Computed values

## CoNiAl2 in P4/mmm, (110) surface, 8.2 Å film
LDA results
magnetic moment: 0.0 μB/atom

## PbSnSe₂Te in #160, two-dimensional structure, 1L
rev-vdW-DF2 results
cleavage energy: 0.4 J/m2

## lanthanum yttrium niobium oxide (La₂YNbO₇) in #40
SevenNet-0 (machine-learned potential) results
highest zone-centre vibration of the computed cell: 779.4 cm⁻¹

## AuCuAl₄ intermetallic in #97
PET-OMat-S (machine-learned potential) results
remark: without LO-TO splitting
highest zone-center phonon: 277 cm-1

## ReSSe in #164, two-dimensional structure, 3L
PBE+D3(BJ) results
remark: doubtful
work function: 4.1 eV

## Sb4Se3Te3 in P-1, neutral Te vacancy (3-fold site), 30-atom cell, from the pure elements
r2SCAN results
formation energy: 1.2 eV

## molybdenum tantalum sulfide (MoTaS₄) in #187, neutral Mo vacancy, 24 atoms per supercell, pure elements as reference
PET-MAD-S 1.6 (machine-learned potential) results
remark: doubtful: it includes the strain energy of another functional's geometry
formation energy: 6.5 eV

## chromium titanium hafnium nitride (CrTiHfN₃) in #107
MACE-MPA-0 (machine-learned potential) results
volume: 10 Å³/atom

## strontium hafnium titanium oxide (Sr₂HfTiO₆) in #87
PBEsol results
volume: 13 Å³/atom

## ThOs2Si2 in I4/mmm, (100) surface, 4.2 Å film
PBEsol results
work function: 4.6 eV

## seifertite (silica)
PBEsol results
formation energy: -2.7 eV/atom
measured: SiO2 (α-quartz, P3121): formation enthalpy = -217 kcal/mol, or -3.14 eV/atom

## cadmium mercury zinc sulfide (CdHgZn₃S₅) in #160, (112̄0) surface plane, film thickness 7.8 Å
PBE results
ionization potential: 6.0 eV

## ScInN2 in P4/mmm, (110) surface, 6.8 Å film
PBEsol results
surface energy: 1.1 J/m2

## magnesium nickel oxide (MgNi₂O₄) in #88, Mn at the Ni position, with 25% manganese
PBE results
density of states within about 0.4 eV of the Fermi level: 0.315 states/eV per atom
spin polarisation near the Fermi level: 83.19 %
net spin moment of the cell: 6.999 μB
largest spin moment on one atom: 2.739 μB

## MoReS₂Se₂ in #8, two-dimensional structure, 1L
PBE+D3(BJ) results
cleavage energy: 0.6 J/m2

## In₄P₃As in #160, neutral In vacancy (site 3 of 4), +1% biaxial strain in the (0001) plane (cubic {111}), 32-atom supercell, referenced to the pure elements
PBEsol results
formation energy: 4.0 eV

## TiSiC2 in P63mc
PBEsol results
calculated band gap: 1.1 eV

## BiSbSeTe₂ in #12, two-dimensional structure, 1L
PET-OMAD-S (machine-learned potential) results
remark: doubtful: it includes the strain energy of another functional's geometry
formation energy: -0.2 eV/atom

## Ti5Si3 in P63/mcm, neutral Si vacancy, 32-atom cell
r2SCAN results
mean outward shift of the defect site's first shell of neighbours: -0.004 Å
largest shift of a host atom: 0.074 Å

## Heusler Co₂ZnGe(1 1 0) slab, film thickness 4.0 Å
PBE results
remark: doubtful: it includes the strain energy of another functional's geometry
surface energy: 1.3 J/m2

## CsKAgInCl6 in F-43m
LDA results
formation energy: -1.7 eV/atom

## CoCu intermetallic in #164
MEAM (force field) results
elastic constant C44: 51.59 GPa
Poisson's ratio (Hill average): 0.335
longitudinal speed of sound in a polycrystal: 5.458 km/s
transverse speed of sound in a polycrystal: 2.716 km/s
elastic Debye temperature: 402.2 K

## Ni₆SiSe₂(1 0 0) slab in #107, film thickness 7.1 Å
PBE results
density of states within about 0.2 eV of the Fermi level: 0.895 states/eV per atom

## NiAl₅ intermetallic in #65
revPBE results
calculated band gap: 0.0 eV